compound	symmetry	method	calculated band gap [eV]
BaGeS2	Pm, No. 6	GLLB-SC	2.1